{"formula": "orthorhombic copper diselenide (101) on orthorhombic zinc chloride (010)", "xc": "r2SCAN+rVV10", "remark": "this method failed a lab check: work of separation", "work of separation [J/m²]": 0.532}
{"formula": "cubic germanium(110) on orthorhombic calcium hydride (011), fit 2", "xc": "r2SCAN+rVV10", "work of separation [J/m²]": 1.34, "shortest distance across [Å]": 1.63, "interface dipole [eV]": 1.80}
{"formula": "hexagonal Pd2Ge(10-10) on trigonal discandium carbide (0001)", "xc": "r2SCAN+rVV10", "work of separation [J/m²]": 3.44, "shortest distance across [Å]": 2.53, "contact potential [eV]": 0.468}
{"formula": "cubic platinum diphosphide (110) on cubic strontium titanate (110), fit 2", "xc": "r2SCAN+rVV10", "work of separation [J/m²]": 1.30, "shortest distance across [Å]": 2.14, "interface dipole [eV]": 0.985}
{"formula": "tetragonal magnesium germanium arsenide (001) on monoclinic gallium oxide (100)", "xc": "r2SCAN+rVV10", "work of separation [J/m²]": 0.830, "shortest distance across [Å]": 2.03, "interface dipole [eV]": -0.323}
{"formula": "copper(111) on top of tetragonal zirconia-structured zirconia(001)", "measured": "Cu on ZrO2: work of adhesion 0.65 J/m² (liquid metal)", "xc": "r2SCAN+rVV10", "remark": "this method failed a lab check: a work of adhesion's change between two substrates", "work of separation [J/m²]": 0.860, "work of adhesion (at most twice the metal's surface energy) [J/m²]": 0.858, "contact angle [degrees]": 122}
{"formula": "I4/mmm MoSi2(110) on I41/a SrZnF4(001), fit 2", "xc": "r2SCAN+rVV10", "remark": "this method failed a lab check: work of separation", "work of separation [J/m²]": 0.753}
{"formula": "tetragonal indium(001) on cubic dirhodium phosphide (111), fit 2", "xc": "r2SCAN+rVV10", "work of separation [J/m²]": 2.18, "shortest distance across [Å]": 2.66, "contact potential [eV]": -0.572}
{"formula": "hexagonal zinc oxide (0001)A on rhombohedral yttrium oxyfluoride (0001)", "xc": "r2SCAN+rVV10", "work of separation [J/m²]": 1.05, "shortest distance across [Å]": 2.15, "interface dipole [eV]": 0.602}
{"formula": "cubic magnesium germanide (110) on orthorhombic silver metasilicate (010), fit 2", "xc": "r2SCAN+rVV10", "work of separation [J/m²]": 2.10, "shortest distance across [Å]": 1.95, "interface dipole [eV]": -1.20}
{"formula": "orthorhombic zirconia(100) on tetragonal copper zinc germanium sulfide (001)", "xc": "r2SCAN+rVV10", "work of separation [J/m²]": 0.977, "shortest distance across [Å]": 2.00, "interface dipole [eV]": -0.235}
{"formula": "tetragonal nickel fluoride (110) on monoclinic indium disilicate (010)", "xc": "r2SCAN+rVV10", "work of separation [J/m²]": 0.798, "shortest distance across [Å]": 1.98, "interface dipole [eV]": 1.23}
{"formula": "cubic niobium carbide (100) on rhombohedral PtCoO2(11-20)", "xc": "r2SCAN+rVV10", "work of separation [J/m²]": 2.18, "shortest distance across [Å]": 2.14, "contact potential [eV]": -1.18}
{"formula": "titanium disilicide (010) [Cmcm] on cubic Co2MnGa(100)", "xc": "r2SCAN+rVV10", "work of separation [J/m²]": 4.83, "shortest distance across [Å]": 2.12, "contact potential [eV]": 0.889}
{"formula": "tetragonal barium trisulfide (100) on cubic indium phosphide (111)B", "xc": "r2SCAN+rVV10", "work of separation [J/m²]": 1.38, "shortest distance across [Å]": 2.12, "interface dipole [eV]": 0.879}
{"formula": "cubic gallium phosphide (110) on monoclinic yttrium disilicate (110)", "xc": "r2SCAN+rVV10", "work of separation [J/m²]": 0.614, "shortest distance across [Å]": 2.05, "interface dipole [eV]": 0.941}